We ran r²SCAN+D4 on CuAg2C3N3SeS2 (space group Cm, No. 8) (remark: doubtful: it includes the strain energy of another functional's geometry) and found that its ΔH_mix relative to CuAg2C3N3S3 (Cm) and CuAg2C3N3Se3 (Cm) is -0.867 meV atom⁻¹.